Simulation summary

the aqueous cleavage of the Si-O bond of Si(OSiH3)2(NH2)-OSiH3 (a cluster model of silicon oxynitride) by HF with H3O⁺, 3 further explicit waters, etchant at 1 mol/L, its parts already together, associative path | r2SCAN-D4/SMD//B3LYP-D4 (remark: this method missed its lab check) | Gibbs energy of the reactant complex relative to the separated reactants (25 °C) -5.8 kJ/mol | Gibbs energy of the first transition state relative to the separated reactants (Si-F forms and 2 H transfers, 25 °C) 3.6 kJ/mol | Gibbs energy of the first intermediate relative to the separated reactants (adduct, 25 °C) -40.8 kJ/mol | Gibbs energy of the second transition state relative to the separated reactants (Si-O forms, 25 °C) 0.3 kJ/mol | Gibbs energy of the second intermediate relative to the separated reactants (adduct, 25 °C) -13.8 kJ/mol | Gibbs energy of the third intermediate relative to the separated reactants (adduct, 25 °C) -18.4 kJ/mol
breaking of the Si-O bond in a cluster model of SiO<sub>2</sub>, Si(OSiH<sub>3</sub>)<sub>2</sub>(OH)-OSiH<sub>3</sub>, on reaction with HCl in the aqueous phase, 3 further explicit waters, etchant at 1 mol/L, its parts already together, direct path with no adduct | ωB97M-V/C-PCM//B3LYP-D4 (remark: this method missed its lab check) | Gibbs energy of the reactant complex relative to the separated reactants (25 °C) 23.5 kJ/mol | Gibbs energy of the transition state relative to the separated reactants (Si-Cl forms, Si-O breaks and 2 H transfers, 25 °C) 87.2 kJ/mol | Gibbs energy of the product complex relative to the separated reactants (25 °C) 62.2 kJ/mol